Calculations on a 6-atom Al cluster on bare rutile TiO2(110) (lowest form found, unreacted with the surface) with rev-vdW-DF2 (remark: the same calculation in r2SCAN+rVV10 missed its lab check; a much lower form counts as reacted only by a slightly stretched bond; includes a change of depth between the clusters; rests on an intact structure that is metastable against reacting with the surface; depends on the slab's thickness) yield a ΔE of fission into supported clusters of size 4 and 2 of -4.53 eV and a ΔE of fission into supported clusters of size 3 and 3 of -4.39 eV.
With HISS, we obtain for an interstitial oxygen atom paired with a silicon antisite on the carbon site in 4H-SiC (quasi-cubic (k) C site, total magnetic moment 0 μB for q = +2 and 1 μB for q = +1, metastable configuration for q = +2) (remark: one charge is never the lowest (negative U); such values missed their lab check) a reorganization energy in charge state +2, from the optimized geometry of charge state +1 of 1.50 eV, a Huang–Rhys factor on the q = +2 potential energy surface, starting from the q = +1 structure of 34, an effective mode energy in charge state +2, one-dimensional +2/+1 configuration coordinate of 43 meV, a reorganization energy in charge state +1, from the optimized geometry of charge state +2 of 1.23 eV, a Huang–Rhys factor on the q = +1 potential energy surface, starting from the q = +2 structure of 29 and an effective mode energy in charge state +1, one-dimensional +2/+1 configuration coordinate of 41 meV.